uncovered (0001) face of ruthenium, surface Ru atom (bonded to 9 Ru, and to C of the adsorbate; level with the adsorbate-free surface's top heavy atom; one of 3 alike) beside reacted HfCp2Me2 (split into C11H13Hf (on Ru) and CH3 (on Ru)), coverage 0.99 per nm² by r2SCAN on r2SCAN+rVV10 geometries (remark: other products may be lower) => Bader charge on Ru in the ground state 0.07 e, Bader atomic charge q(Ru) in the core-hole final state, hole charge counted -0.21 e